CsCuO in I4/mmm
functional: r2SCAN, of the electrons alone, at long wavelengths
birefringence δ: 0.165
index of refraction: 1.944